DFT results

| formula | symmetry | system | functional | result |
|---|---|---|---|---|
| Zn2SrBa | P4/mmm | neutral interstitial H atom (H_i), simulation box of 32 atoms | BEEF-vdW | DOS near EF (about ±0.4 eV) 0.746 states/eV per atom |
| CuAgRuO4 | Imma | neutral Ag monovacancy (VAg), simulation box of 28 atoms | SCAN+rVV10 | DOS near EF (about ±0.4 eV) 0.353 states/eV per atom; spin polarization P close to the Fermi level 11.27 %; total spin moment ms of the cell 7.836 μB; highest spin magnetic moment among all atomic sites 1.779 μB |
| SnWTa2S8 | P1 | substitutional N on the S site (NS) (site 4 of 8), on 1 of 16 sublattice sites | optB88-vdW | DOS near EF (about ±0.4 eV) 0.330 states/eV per atom |
| WPt2Ni2 | C2/m | neutral W vacancy, 30-atom cell | BEEF-vdW | DOS near EF (about ±0.4 eV) 1.106 states/eV per atom |
| Ti5N2 | P-1 | - | DFT-HSE06 | DOS near EF (about ±0.4 eV) 0.417 states/eV per atom |
| Ti4C2GeSn | P-6m2 | substitutional Zn on the Sn site (ZnSn), on 1 of 4 sublattice sites | DFT-HSE06 | DOS near EF (about ±0.4 eV) 0.303 states/eV per atom |
| CoRu8Mo5 | Cm | substitutional Ti on the Mo site (TiMo) (next to 8 Mo and 4 Ru), on 1 of 15 sublattice sites | GAM | DOS near EF (about ±0.4 eV) 1.074 states/eV per atom |
| W2TaTi | F-43m | neutral interstitial O atom (O_i), simulation box of 32 atoms | DFT-HSE06 | DOS near EF (about ±0.4 eV) 0.764 states/eV per atom |